| formula | space group | case | functional | phonon thermal conductivity in the a direction inside one 100 nm grain [W m⁻¹ K⁻¹] | lattice thermal conductivity along the b axis within a single 100 nm grain [W m⁻¹ K⁻¹] | κ$_L$ along c in a single 100 nm grain [W m⁻¹ K⁻¹] |
|---|---|---|---|---|---|---|
| Zr3O3N2 | Cmcm | at 600 K | r²SCAN | 5.3 | 3.8 | 5.5 |
| rhombohedral BiSiTe$_3$ | R-3 | for T = 300 K | r2SCAN+rVV10 | 1.8 | 1.8 | 0.42 |